Simulation summary

CoNi<sub>2</sub>CuSn<sub>4</sub> (space group P3m1, #156) / r2SCAN+rVV10 / formation energy -0.09 eV/atom
Li<sub>2</sub>MgZrSeS<sub>3</sub> (space group Pm, #6) / LDA / hole mass (harmonic mean over directions) 0.680 m_e
Pt<sub>2</sub>Pd<sub>8</sub>MgInGe<sub>2</sub> (space group I4/mmm, #139), (001) plane strained biaxially by +1.2% / BLYP / density of states within about 0.4 eV of the Fermi level 0.545 states/eV per atom
Co<sub>4</sub>Cu<sub>3</sub> (space group I4/mmm, #139) / r2SCAN / formation energy 0.09 eV/atom
SnMgO2 (space group P21/m) / r2SCAN / formation energy -2.01 eV/atom
Nb<sub>2</sub>Co<sub>7</sub> (space group C2/m, #12), (100) plane strained biaxially by +1.6% / MACE-MPA-0 (machine-learned potential) / volume 12.4 Å³/atom
AuCrMg2N (space group P4/mmm, tetragonal) / HSE06 (remark: not the ground state) / magnetic moment 0.62 μB/atom
Mo<sub>5</sub>Co (space group C2/m, #12) / PBEsol / volume 14.6 Å³/atom
BaMg<sub>2</sub>LaFe (space group P4/mmm, #123), P4/mmm-ordered / PET-OMat-S (machine-learned potential) / volume 28.8 Å³/atom
Ni<sub>5</sub>Cu (space group P4/mmm, #123) / SevenNet-l3i5 (machine-learned potential) / volume 10.9 Å³/atom
chromium diarsenide (space group Pnn2, #34) / MACE-MPA-0+D3(BJ) (machine-learned potential) (remark: doubtful: it relaxed to a cell whose proportions differ from the given one's by over 8%) / shear modulus (Hill average) 70.61 GPa / Young's modulus (Hill average) 176.1 GPa / Poisson's ratio (Hill average) 0.247 / longitudinal speed of sound in a polycrystal 5.530 km/s / transverse speed of sound in a polycrystal 3.206 km/s / elastic Debye temperature 418.1 K
LaZrCo<sub>2</sub>Ge<sub>2</sub> (space group P-3m1, #164) / PBEsol / density of states within about 0.2 eV of the Fermi level 0.708 states/eV per atom
NbTiMoS<sub>6</sub> (space group P3m1, #156), +2% equibiaxial strain in (0001), other strain components zero / vdW-DF-C09 (remark: doubtful: the average over energy may be far from the value at the Fermi level itself, and can even change the other way) / density of states within about 0.2 eV of the Fermi level 0.505 states/eV per atom
AuAgGe4P4 (space group P2/c) / PET-OMat-S (machine-learned potential) / formation energy 0.14 eV/atom
Ta<sub>3</sub>Nb<sub>4</sub>Ru<sub>6</sub> (space group R-3m, #166) / PET-OMat-S (machine-learned potential) / shear modulus (Hill average) 70.10 GPa / Young's modulus (Hill average) 190.3 GPa / elastic constant C11 331.4 GPa / elastic constant C12 154.2 GPa / elastic constant C13 173.6 GPa / elastic constant C33 341.4 GPa
BiSb<sub>5</sub>Se<sub>6</sub>Te<sub>3</sub> (space group P3m1, #156) / LDA (remark: doubtful: it includes the strain energy of another functional's geometry) / formation energy -0.18 eV/atom